the surface reaction Al(CH₃)₃F(ads) + MoOF₃(ads) → Al(CH₃)₂F(ads) + MoO(CH₃)F₃(ads) on Mo(110) was studied in harmonic transition-state theory on optB88-vdW//rev-vdW-DF2 (remark: the same calculation in rev-vdW-DF2 missed its lab check on barriers; a lower minimum lies just before the saddle; only an estimate, as no saddle converged; further bonds break past the saddle), where its log₁₀(k_1/s⁻¹), forward step, per site with θ = 1 for each adsorbed reactant, T = 200 °C equals 8.0, its log₁₀(k_1/s⁻¹), forward step, per site with θ = 1 for each adsorbed reactant, T = 300 °C equals 8.8 and its log₁₀(k_1/s⁻¹), forward step, per site with θ = 1 for each adsorbed reactant, T = 400 °C equals 9.3.

Within r2SCAN + dilute-defect thermodynamics, hafnium disilicide (Cmcm) (Si excess of 0.2 at.%) (remark: this method missed its lab check on diffusion in compounds; a lower path may exist) is found to have a total effective barrier to diffusion via V_Hf in the a direction at 300 °C, formation and migration included of 5.73 eV, an effective activation energy for diffusion along a via the Si antisite-vacancy pair at 300 °C (formation + migration) of 4.09 eV, an effective activation energy for divacancy-mediated diffusion along the a axis at 300 °C (formation + migration) of 3.72 eV and an effective activation energy for Hf interstitial-mediated diffusion along the a axis at 300 °C (formation + migration) of 8.26 eV.

the fragmentation of gas-phase SnCl₂(NH₂)⁺ to NH₂⁺ and neutral SnCl₂ was studied in ωB97M-V//ωB97X-D3(BJ) (remark: not checked against measurements), where its ΔE of dissociation at 0 K equals 4.37 eV.

Mo on Ga's site in zinc-blende GaSb (F-43m) (with the pure elements as reservoirs) was studied in rev-vdW-DF2 with HSE06 band edges (remark: an unsure finite-size correction; not checked against measurements), where its formation energy with the Fermi level at midgap equals 3.20 eV and its energetically most favorable charge state, Fermi level halfway between VBM and CBM equals -1 e.

Within r2SCAN-D4//ωB97X-D3(BJ), the gas-phase dissociative ionization e⁻ + PMe2(NEt2) → PMe(NEt2)⁺ + CH3 + 2 e⁻ (remark: not checked against measurements) is found to have a 0 K thermochemical limit for the reaction of 8.75 eV.

a Si vacancy with added 2 H near the interface of SiO2 on Si(001) (model 3) (d_int = 3.4 Å (in Si, from interface #1)) was studied in HISS (remark: one site in one model; the same calculation in HSE06 missed its lab check), where its Fermi energy relative to the Si VBM at which charge states 0 and -1 are equally stable equals 1.21 eV.

Ruthenium replacing silicon (Ru_Si) in zinc blende Si₀.₅Ge₀.₅ (chemically ordered alloy, most stable configuration at every charge state) was studied in HSE06 (remark: the same atoms are lower as another defect; not checked against measurements), where its ΔV_rel (q = -1, E_F = E_V) equals -0.3 Å3, its ΔV_rel (q = -1, E_F = E_C) equals 2.5 Å3, its min. slope of formation energy vs. (001) biaxial tensile strain across orientational variants of the defect, q = -1, E_F = VBM equals -36 meV/%, its largest (most positive) strain derivative of the formation energy among defect orientations, (001) biaxial tension, charge state -1, Fermi level at the valence band maximum equals 22 meV/%, its lowest slope of formation energy vs. tensile strain among defect orientations, uniaxial stress along [110], charge -1, Fermi level at the valence band maximum equals -59 meV/% and its formation energy change per unit tensile strain under [110] uniaxial stress, highest value over orientations, q = -1, E_F at the valence band maximum equals 24 meV/%.

Within optB86b-vdW on r2SCAN geometries, titanium vacancy migration in titanium diboride (P6/mmm) (self-diffusion, chemical potentials bounded by the elemental phases or spontaneous vacancy formation, competing compounds not considered) (remark: the same calculation in r2SCAN missed its lab check; may not be converged with the cell's size; diffusion in real samples may be far faster) is found to have a diffusion activation energy at the equilibrium vacancy concentration under Ti-rich conditions of 11.25 eV and a diffusion activation energy at the equilibrium vacancy concentration under B-rich conditions of 7.96 eV.

aqueous-phase Si–H scission of Si(OH)₂F-H by the HF₂⁻ ion (with 3 extra explicit water molecules and 1 M etchant, via an associative route) was studied in ωB97M-V/C-PCM//B3LYP-D4 (remark: this method missed its lab check; the change with temperature is unreliable), where its log10 of the Eyring rate constant per bond (s⁻¹) at 80 °C and 1 M etchant equals 3.1.

gaseous FeCpCl(CO)⁻ (quartet, anion of: carbonylchloro(cyclopentadienyl)iron) was studied in PBE0-D3(BJ)//ωB97X-D3(BJ) (remark: a ground state's spin is unsure), where its electronic energy difference E(doublet) − E(quartet) equals 0.18 eV.

HfCp2Cl2 adsorbed on hydroxylated monoclinic HfO2(-111), with 2.3 terminal OH and 2.3 bridging OH per nm² (coverage 0.76 per nm², intact) was studied in r2SCAN+rVV10, where its deformation energy of the surface equals 1.21 eV, its adsorbate strain energy (distortion/interaction analysis) equals 1.65 eV, its interaction energy (E_int) of the distorted fragments, adsorbate and surface equals -4.48 eV and its nonlocal dispersion component of E_ads equals -0.71 eV.

Within r2SCAN, w-GaN:Y with Y at 8.33% of cation sites ((0001)-oriented film at -3% biaxial strain, single Ga₄₄Y₄N₄₈ special quasirandom structure, lowest unconstrained polarization-switching path found for 48 formula units) (remark: not checked against measurements) is found to have a polarization switching barrier of 102.3 meV per formula unit.

Within r2SCAN-D4//ωB97X-D3(BJ), dissociative electron ionisation of an isolated CuClBr molecule into CuBr⁺, atomic chlorine and 2 outgoing electrons (remark: not checked against measurements; the double hybrid and the other functionals disagree) is found to have a 0 K thermochemical limit for the reaction of 12.61 eV.

An In atom (bonded to 6 O at 2.11 to 2.26 Å) in non-crystalline In-Zn oxide of metal composition In:Zn = 2:1 (melt-quench model no. 2, without defects) was studied in r2SCAN (remark: such values missed their lab check, which had only other elements; a learned potential made the glass), where its C_Q (e²qQ/h) of ¹¹⁵In equals 159 MHz and its electric-field-gradient (EFG) asymmetry η equals 0.88.

ZnMe2 adsorbed on bare Co(0001) (coverage 1.19 per nm², reacted: split into ZnCH3 (on Co) and CH3 (on Co), 1 Zn-C bond opened) was studied in r2SCAN+rVV10 (remark: this method missed its lab check; other products may be lower), where its ΔE_ads, reactive, from the gas phase (exothermic < 0) equals -2.14 eV.

Within PBE0-D3(BJ)//ωB97X-D3(BJ), gaseous SiMe2(SiH3) (name: dimethyl(silyl)silicon) (remark: not checked against measurements) is found to have an IP_vert of 7.40 eV, an IE_ad of 6.57 eV, a vertical electron affinity of 0.61 eV, an EA_adiab of 1.23 eV and an anion vertical detachment energy of 1.82 eV.

Within r2SCAN with HSE06 band edges, lead replacing silicon (Pb_Si) in sinoite (disilicon dinitride oxide) (under the most favourable growth conditions for the dopant, Δμ_Pb = 0 eV and Δμ_Si = -1.69 eV relative to the elemental phases) (remark: not converged with the cell's size; not checked against measurements) is found to have an energy of formation for net charge 0 with the electron chemical potential at the VBM of 5.64 eV, an energy of formation for net charge -2 with the electron chemical potential at the VBM of 13.12 eV and a formation energy with the Fermi level at midgap of 5.64 eV.

Within r2SCAN+rVV10, lone Zr atom on a substrate-free h-BN monolayer having a single vacancy at an N site (remark: this method missed its lab check; a lower state that displaces an atom of the sheet isn't counted) is found to have an adsorption energy at the most stable site, relative to the isolated atom (positive = bound) of 3.60 eV, an adsorption energy at the most stable site relative to bulk Zr, negative if more stable than the bulk of 2.36 eV and an energy at the most stable site relative to an adatom on the pristine sheet of -2.59 eV.

Mo(C6H6)2 adsorbed on amorphous Si3N4 with 4.3 NH2 and 4.3 NH per nm² (1.16 nm² cell, gas at 10 Pa) was studied in transition-state theory on rev-vdW-DF2//r2SCAN+rVV10 (remark: not checked against measurements; a structure isn't fully relaxed; one patch of a glass that a learned potential made; the slab has a lower form), where its log₁₀ of the equilibrium fractional surface coverage of the undissociated molecule at 250 °C, reactions excluded equals -6.8.

Within LDA, layered hexagonal GaN doped with 33.3 cat% Dy, held flat (0 GPa, Ga₃₂Dy₁₆N₄₈ quasirandom supercell, single configuration) (remark: not checked against measurements) is found to have a ΔE vs. wurtzite (B4) of 246.9 meV per formula unit.

The reaction Si-N + HCl → Si-Cl + H-N of one molecule with one Si-N bond in amorphous SiOCN network in which 11% of the atoms are hydrogen (simulation cell Si₄₀O₄₀N₁₈C₁₀H₁₄) (one representative 1.72 Å bond, attacked Si coordinated by 2 O and 2 N, leaving N by 3 Si at 122° and 127° to that bond) was studied in r2SCAN+rVV10 (remark: this method missed its lab check on reaction energies; the glass is a bond-switching model; the attacked bond doesn't fully break), where its overall reaction energy from the free gas molecule and guest-free glass to the product (negative if downhill) equals 1.20 eV.

Within RPBE on rescaled rev-vdW-DF2 geometries, the ScSi(010) slab with one Al atom substituted at the Si site 0.4 Å below its Sc-terminated surface (axes c < a < b) (remark: the same calculation in rev-vdW-DF2 missed its lab check on pure metals; run without spin, though it may be magnetic) is found to have an Al_Si defect formation energy with chemical potentials from solid Al and solid Si of 0.58 eV.

Within r2SCAN, Ca substituting for Cu at the unstable stacking fault for 1/2[11̄0] slip on (110) in copper (Fm3̄m) (remark: not checked against measurements) is found to have a segregation energy at the site closest to the fault plane (negative = bound) of -0.615 eV.

The coherent twin interface on the (111) plane in cadmium(II) telluride (F4̄3m) (twin related by rotation about the plane normal, not by reflection) was studied in LDA on r2SCAN geometries, where its fault-induced potential step ΔV (electron potential energy), crossing towards the cation face equals 0.002 eV.